| compound | space group | method | λ at the reflectance dip [nm] | dip reflectivity R_dip [%] |
|---|---|---|---|---|
| Y5Ru4Zn | P4/mmm | r²SCAN | 420 | 37 |